Simulation summary

## Hg4ZnS3Se2 (R3m)
PBEsol results
elastic constant C44: 14.80 GPa
ν_VRH: 0.369
polycrystalline longitudinal elastic wave velocity vl: 3.327 km s⁻¹
speed of sound (shear waves, polycrystal): 1.517 km s⁻¹
elastic Debye temperature θD: 173.2 K

## In7NAs6 (R3m)
r2SCAN results
a-axis length: 4.218 Å
c lattice constant: 72.38 Å
density: 5.660 g cm⁻³
⟨dNN⟩: 2.538 Å

## Zr2AlC (R-3m, no. 166)
LDA results
atomic volume: 16 Å³/atom

## PdSb2 (Pnnm)
r2SCAN results
lowest zone-centre optic mode frequency (negative when imaginary): 74.07 cm⁻¹

## SrSnSO6 (P312, no. 149)
r2SCAN results
ε(0): 10

## FeCo4 (I4/m, no. 87)
PBEsol results
net magnetization: 1.8 Bohr magnetons per atom
expt.: Fe0.2Co0.8 (alloy): saturation moment per atom 1.95 μB

## Na5HBr3F (Cm, no. 8)
PBEsol results
E_form: -1.5 eV atom⁻¹

## Al6As5Sb (P-4m2)
PBEsol results
remark: without LO-TO splitting
maximum zone-center phonon frequency (no LO-TO splitting): 377 cm⁻¹